We ran DFT (r2SCAN) on O substituting for P in InP (charge -1) and found that its distance from O to In (the 4 nearest In) is 2.28 Å and its stretching force constant between O and In (the 4 nearest In) is 3.8 eV/Å².